Simulation summary

amorphous InGaZnO$_4$ with a low mass density of 4.75 g cm⁻³, In atom (neighbours O at 2.10, 2.12, 2.13, 2.16 and 2.18 Å; nearest metal In at 2.91 Å; 6.88 Å from the defect) at interstitial H (charge 0; as a hydroxyl; nearest metals Ga at 2.4 Å, Zn at 2.6 Å, In at 2.7 Å, Ga at 3.2 Å and Zn at 3.2 Å) / r2SCAN (remark: not checked against measurements; a learned potential made the glass; it may ionize in a larger cell; this method's Ga and In couplings were 30 to 70% too small in two measured radicals; the isotropic part lacks core polarization) / isotropic hyperfine constant A$_{iso}$ of ¹¹⁵In: 105 MHz / ¹¹⁵In hyperfine coupling tensor principal component (smallest in magnitude): 104 MHz / principal hyperfine parameter A$_{ii}$ of ¹¹⁵In (second largest in magnitude): 104 MHz / largest-magnitude principal value of the ¹¹⁵In hyperfine tensor: 106 MHz
amorphous In-Ga-Zn oxide (In:Ga:Zn = 4:1:1), In atom (neighbours O at 2.09, 2.13, 2.15, 2.20 and 2.26 Å; nearest metal Zn at 3.15 Å; 2.28 Å from the defect) at an O vacancy with one H 2.9 Å away (charge 0; as H on metal; the missing O was bonded to 3 In and 1 Zn; the metals nearest to the vacant site are In at 2.1 Å, In at 2.2 Å, Zn at 2.3 Å, In at 2.3 Å and In at 3.6 Å) / HSE06 on r²SCAN geometries (remark: not checked against measurements; a learned potential made the glass; it may ionize in a larger cell; this method's Ga and In couplings were 30 to 70% too small in two measured radicals; the isotropic part lacks core polarization; this form is never the stable one in HSE06) / isotropic hyperfine constant A$_{iso}$ of ¹¹⁵In: 228 MHz / ¹¹⁵In hyperfine coupling tensor principal component (smallest in magnitude): 222 MHz / principal hyperfine parameter A$_{ii}$ of ¹¹⁵In (second largest in magnitude): 223 MHz / largest-magnitude principal value of the ¹¹⁵In hyperfine tensor: 238 MHz
amorphous ternary oxide containing indium and zinc in a mole ratio of 1 to 5, In atom (neighbours O at 2.15, 2.16, 2.21, 2.22, 2.26 and 2.31 Å; nearest metal Zn at 2.98 Å; 5.68 Å from the defect) at an O vacancy holding one H (charge 0; as H on metal; the missing O was bonded to 1 In and 3 Zn; nearest metals Zn at 1.9 Å, Zn at 2.2 Å, Zn at 2.2 Å, In at 2.7 Å and Zn at 3.1 Å) / HSE06 on r²SCAN geometries (remark: not checked against measurements; a learned potential made the glass; it may ionize in a larger cell; this method's Ga and In couplings were 30 to 70% too small in two measured radicals; the isotropic part lacks core polarization; this form is never the stable one in HSE06) / isotropic hyperfine constant A$_{iso}$ of ¹¹⁵In: 54.7 MHz / ¹¹⁵In hyperfine coupling tensor principal component (smallest in magnitude): 54.5 MHz / principal hyperfine parameter A$_{ii}$ of ¹¹⁵In (second largest in magnitude): 54.6 MHz / largest-magnitude principal value of the ¹¹⁵In hyperfine tensor: 55.0 MHz
amorphous ternary oxide containing indium and zinc in a mole ratio of 2 to 1, In atom (neighbours O at 2.05, 2.14, 2.15 and 2.22 Å; nearest metal Zn at 2.91 Å; 2.17 Å from the defect) with the most spin in its sphere at an O vacancy with one H 3.1 Å away (charge 0; as H on metal; the missing O was bonded to 3 In and 1 Zn; the metals nearest to the vacant site are In at 1.8 Å, In at 2.2 Å, In at 2.2 Å, In at 3.4 Å and In at 3.5 Å) / HSE06 on r²SCAN geometries (remark: not checked against measurements; a learned potential made the glass; the structure isn't a minimum in HSE06; this method's Ga and In couplings were 30 to 70% too small in two measured radicals; the isotropic part lacks core polarization; this form is never the stable one in HSE06) / isotropic hyperfine constant A$_{iso}$ of ¹¹⁵In: 1027 MHz / ¹¹⁵In hyperfine coupling tensor principal component (smallest in magnitude): 950 MHz / principal hyperfine parameter A$_{ii}$ of ¹¹⁵In (second largest in magnitude): 951 MHz / largest-magnitude principal value of the ¹¹⁵In hyperfine tensor: 1181 MHz
amorphous ternary oxide containing indium and gallium in a mole ratio of 1 to 2, In atom (neighbours O at 2.10, 2.10, 2.20, 2.21, 2.26 and 2.34 Å; nearest metal Ga at 3.08 Å; 4.64 Å from the defect) at an O vacancy holding one H (charge 0; as H on metal; the missing O was bonded to 1 In and 2 Ga; nearest metals Ga at 1.7 Å, In at 2.1 Å, Ga at 2.4 Å, In at 3.0 Å and Ga at 3.6 Å) / LAK on r²SCAN geometries (remark: not checked against measurements; a learned potential made the glass; it may ionize in a larger cell; the isotropic part lacks core polarization; this form is never the stable one in HSE06) / isotropic hyperfine constant A$_{iso}$ of ¹¹⁵In: 77.0 MHz / ¹¹⁵In hyperfine coupling tensor principal component (smallest in magnitude): 74.0 MHz / principal hyperfine parameter A$_{ii}$ of ¹¹⁵In (second largest in magnitude): 75.0 MHz / largest-magnitude principal value of the ¹¹⁵In hyperfine tensor: 82.0 MHz